DFT results

At the PET-OMat-S (machine-learned potential) level, ScGaAlN₃ (P3m1) (remark: without LO-TO splitting) shows a highest-frequency Γ mode without LO–TO splitting of 680 cm⁻¹.

According to r2SCAN, Sc₄GeO₈ (C2/m) (constrained to the Ga₄GeO₈ lattice) has a low-frequency dielectric constant of 13.7.

According to LDA, Sr₂Ca₂As₂S (I4/mmm) has a wavenumber of the lowest-lying optical phonon at the Brillouin zone centre (negative if imaginary) of -34.12 cm⁻¹.

At the PBEsol level, AgNO₃ (R3̄c) (under +4.5% shear between [0001] and [112̄0]) shows a strain energy of 0.849 meV per atom and a tangential stress of 0.472 GPa.